compound; case; functional; remark; net spin moment of the cell [μB]; largest spin moment on one atom [μB]
cubic double perovskite Sr2AlNbO6; substitutional mercury on the aluminum site (HgAl), 1 of 4 replaced; GGA-PBEsol; doubtful; 1; 0.265